Formula  Space group  Case  Method  Result
BaZn2(AsO4)2  R-3  -  r²SCAN  heat of formation -1.9 eV per atom
Ta2VRe2  I4/mmm  (103) surface  r²SCAN  γ_surf 3.4 J m⁻²
Ni2SiO6  P-31m  -  r2SCAN+U+rVV10  average volume per atom 8 A^3/atom
SbS2  Fd-3m  -  r2SCAN+rVV10  modulus of elasticity in shear 19 GPa; E 48 GPa
Zn5Ga5SbAs4S5  Pmm2  carriers: holes  HSE06 with spin-orbit coupling where it matters, at 300 K  HSE06 hole DOS mass 0.56 m_0
Fe5AlSi4 (105) surface  P4/mmm  ISPIN = 1  r²SCAN  workfunction 4.9 eV
BaSrZn4P4  P-3m1  carriers: electrons  a model fitted to full electron-phonon transport (PBEsol, on bands fitted to HSE06's)  peak directionally averaged thermoelectric power factor for electrons, predicted by a model fit to full matrix elements 13 μW/(cm K²)
AlB2-type BaGa2  P6/mmm  -  r²SCAN  B_0 41 GPa
TaCuSi  I4/mmm  -  r²SCAN  modulus of elasticity in shear 107 GPa; E 275 GPa
Ti3Ta3C4N2  P-3m1  spin-orbit: if heavy  Eliashberg theory (on r2SCAN's linear response, with PBEsol's spin-orbit correction)  isotropic Migdal–Eliashberg critical temperature 9.0 K; anisotropic Eliashberg Tc with the r2SCAN functional (incl. SOC correction, if any) 9.4 K; λ 0.74; ω_log (r2SCAN, with any SOC correction) 28.2 meV; r2SCAN electronic specific heat coefficient γ, including any spin-orbit correction 16.72 mJ/(mol K²); r2SCAN London penetration depth λ_L in the clean limit, including any SOC correction 38 nm
Mn2PdAl2B2  Cmmm  double counting: fixed, bands: r2scan, kelvin: 600  r2SCAN+DMFT at 600 K with a fixed double counting  sensitivity of the electrical resistivity to a factor-of-ten decrease in the assumed scattering rate 40 %; electronic contribution to the thermal conductivity of the paramagnetic phase at 600 K (DMFT) 14.8 W/m·K
InZrSe3  R-3  -  r²SCAN  average volume per atom 31 A^3/atom